With transition-state theory on HSE06-D3(BJ)//r²SCAN+rVV10 with a ωB97M-V cluster correction, we obtain for the reaction Si2Cl6(g) → Si2Cl5* + Cl* (dissociative adsorption) at two bonded surface atoms (bare Si and bare Si) on otherwise H-terminated Si(110) (1.25 nm² cell) (remark: r2SCAN+rVV10 missed its lab check on barriers) a log_10 r for barrier crossing from the gas phase (r in s⁻¹ per unoccupied site, p = 1 Torr, T = 400 °C) of 1.1, a log_10 r for barrier crossing from the gas phase (r in s⁻¹ per unoccupied site, p = 1 Torr, T = 600 °C) of 1.0, a log_10 r for barrier crossing from the gas phase (r in s⁻¹ per unoccupied site, p = 1 Torr, T = 800 °C) of 0.9, a log_10 r for barrier crossing from the gas phase (r in s⁻¹ per unoccupied site, p = 1 Torr, T = 1000 °C) of 0.9, a log10(k/s⁻¹) from the adsorbed state at 400 °C of 9.4 and a log10(k/s⁻¹) from the adsorbed state at 600 °C of 10.0.